Q: What does PBEsol+SOC give for ordered Ni5Sn0.5Ge0.5 (C2/m)?
A: The density of states within about 0.4 eV of the Fermi level is 1.324 states/eV per atom, the largest spin moment on one atom is 0.193 μB and the largest orbital moment on one atom, in size is 0.017 μB.

Q: What does N12 give for ordered W0.75Mo0.25Ta2 (Immm) (at 8 GPa)?
A: The density of states within about 0.4 eV of the Fermi level is 0.916 states/eV per atom.